First-principles data

## Rh (Fm-3m), freestanding (111) thin film (t = 3.08 nm), 14 atomic planes, ordered array of 8 O adatoms per nm² on the upper surface, at 300 K, current flow in the [1-21] direction
RPBE on rescaled r2SCAN geometries results
remark: not checked against measurements; for the clean film: functionals differ widely on its moments
ballistic conductance relative to the clean film along the same crystal direction: 0.873

## N1 Ta1 (P-6m2), freestanding (0001) thin film (t = 1.3 nm), conduction along [1-100] at 300 K, ordered array of 6.7 chlorine adatoms per nm² on the upper face of 9 atomic layers ending in tantalum on both sides
RPBE on rescaled r2SCAN geometries results
remark: not checked against measurements; a slightly lower magnetic state may exist; the adsorbed atoms are so close that they probably repel and overlap; for the clean film: functionals differ widely on its moments
ballistic conductance relative to the clean film along the same crystal direction: 0.551